Mn2V2O7 (P21/c)
functional: r²SCAN+U
hole mass (normal to the ab plane): 5.0 m_e
hole mass (along b): 5.5 m_e
hole mass (along a): 36 m_e

orthorhombic ytterbium aluminum americium oxide YbAl₃AmO₇ (#35)
functional: DFT-r2SCAN
magnetic moment: 0.5 μB/atom

CaMnRhP2 (I-4m2)
functional: DFT-r2SCAN
elastic constant (C11): 194 GPa
elastic constant (C12): 56.3 GPa
elastic constant (C13): 70.9 GPa
elastic constant (C33): 180 GPa
elastic constant (C44): 76.0 GPa
elastic constant (C66): 58.1 GPa

Ti2TaCo (P4/mmm)
functional: DFT-r2SCAN
magnetisation: 0.14 T
spin polarisation at Fermi level: -10 %